DFT results

According to MS-PBEl, β1-Cu3Al (-0.75% [111] uniaxial strain) has a density of states N(E) averaged over approximately EF ± 0.2 eV of 0.261 states/eV per atom, a Fermi-surface average of vF of 11.94 10⁵ m/s, a strain energy of 0.947 meV/atom and a uniaxial stress (tension positive) of -2.235 GPa.

At the DFT-PBEsol level, YGa2AlAs4 (I-42m, #121) (remark: doubtful) shows a mh* (harmonic average over directions) of 1.661 m_0.

According to DFT-PBEsol, InAl3Ga3P4Sb3 (Cm) (+3% biaxial strain in the (001) plane) has a lowest optical-branch frequency at the BZ center (negative for an imaginary mode) of 36.00 1/cm.

According to SG4, Ba4Cu (Pm-3m, #221) (in the Ba4Pt lattice) has a lowest optical-branch frequency at the BZ center (negative for an imaginary mode) of 36.45 1/cm.

At the DFT-r2SCAN level, Ba3P2O2S6 (P-3m1, #164) shows an a-axis lattice constant of 6.887 angstrom, a lattice parameter c of 7.838 angstrom, a mass per unit volume of 3.602 g/cc and a ⟨dNN⟩ of 2.059 angstrom.

According to r2SCAN+D3(BJ), Fr2KLaI6 (Fm-3m) has a calculated Eg of 3.77 eV.

According to CHGNet 0.3.0 (machine-learned potential), Al2In2N2PAs (P1) has an ω_max(Γ) of the simulation cell of 470.8 1/cm and a mixing energy relative to In4N2PAs and Al4N2PAs in the I-4 structure of -42.59 meV/atom.

According to DFT-r2SCAN, MnRhPtAl (F-43m, #216) (in the MnCoPtAl lattice) has a ⟨dNN⟩ of 2.580 angstrom and an average nearest-neighbor distance at the 8-coordinate Rh site of 2.580 angstrom.

At the DFT (LDA) level, PdTeSe (Pmn21, #31) shows a calculated Eg of 0.00 eV.

According to PET-OMat-S+D3(BJ) (machine-learned potential), ZrPbO4 (I-4m2) has an elastic stiffness coefficient c44 of 6.79 GPa and a VRH Poisson's ratio of 0.428.

According to DFT-PBEsol, VW2N3 (R32, #155) has a product of resistivity and electron mean free path in the ab plane of 7.202 10⁻¹⁶ Ω m², an out-of-plane (c-axis) ρλ product of 5.982 10⁻¹⁶ Ω m², a VRH Poisson's ratio of 0.251, a longitudinal sound speed in the polycrystalline material of 7.274 km s⁻¹, a speed of sound (shear waves, polycrystal) of 4.195 km s⁻¹ and a Debye temperature (elastic) of 654.5 K.

According to PET-MAD-S 1.6 (machine-learned potential), TlIn4IBr4 (Imm2) has an ω_max(Γ) of the simulation cell of 106.5 1/cm and a mixing energy relative to TlIn4I5 and TlIn4Br5 in the Immm structure of 4.177 meV/atom.

According to DFT-HSE06, CuS (copper monosulfide) (P63mc, #186) (-1.2% (0001) biaxial strain) has a density of states N(E) averaged over approximately EF ± 0.4 eV of 0.610 states/eV per atom, a strain energy of 1.187 meV/atom and an average in-plane normal stress (+ tensile, − compressive) of -0.902 GPa.

According to r2SCAN+SOC, CaFe2Al3 (P4/mmm, #123) (sheared by +3.38% between the [110] and [001] axes) has a density of states N(E) averaged over approximately EF ± 0.2 eV of 0.504 states/eV per atom, a highest spin moment of any atom of 2.396 μB and a largest single-atom μ_orb (magnitude) of 0.063 μB.

According to r2SCAN+D3(BJ), InGa3PSbAs2 (Pmm2, #25) has a ΔHf of -0.36 eV/atom.

According to rVV10, HfSTe (P63mc) has a density of states N(E) averaged over approximately EF ± 0.2 eV of 0.237 states/eV per atom.